First-principles data

Crystal	Symmetry	Case	Theory	Remark	WF [eV]
Ti3WRu2	-	film, in (110) orientation,, about 9 Å thick, with Ir for the outermost Ru	HSE06 hybrid DFT	-	4.7
HfTaS2Se2	C2/m	sheet, 1 layer	r2SCAN+D3(BJ)	doubtful	5.1